First-principles data

[AsO2(C2O4)]³⁻ in aqueous solution, trigonal pyramidal, singlet, ligand bound by 1 carboxyl O; ligand, in any protonation state: oxalate
functional: B3LYP-D4/C-PCM with no outer waters
vibrational zero-point energy: 76.5 kJ/mol
coordination number of arsenic: 3